DFT results

| compound | space group | case | method | mean atomic volume [Å^3/atom] |
|---|---|---|---|---|
| Ge3 Si5 Ti8 | Cm, monoclinic | pressurized to 2 GPa | DFT-PBE | 15 |